crystal  space group  system  method  result
alpha-potassium octahydrotriborate  -  substitutional Zn on the B site (4-fold site), Zn doping level: 8.33%  PBEsol  lattice constant a 4.987 Å; lattice constant b 7.944 Å; lattice constant c 5.955 Å; mean distance from the doped site to its 2 nearest neighbours 1.595 Å; change in volume per atom 3.608 %
InRhBr₆  C2, monoclinic  sheet, layer count 1  optB86b-vdW  electron affinity 4.76 eV